| formula | symmetry | theory | result |
|---|---|---|---|
| In3Sn3Bi | P-1 | r2SCAN | mean In Bader volume 26.4 Å3; mean Sn Bader volume 28.6 Å3; mean Bi Bader volume 31.6 Å3 |
| HoMgIn | P-62m | r2SCAN | mean Ho Bader volume 20.4 Å3; mean Mg Bader volume 8.3 Å3; mean In Bader volume 46.1 Å3 |
| TiVGa | P4/nmm | r2SCAN | mean Ti Bader volume 13.4 Å3; mean V Bader volume 12.1 Å3; mean Ga Bader volume 18.6 Å3 |
| RaCaSn | Pnma | r2SCAN | mean Ra Bader volume 38.4 Å3; mean Ca Bader volume 18.0 Å3; mean Sn Bader volume 63.7 Å3 |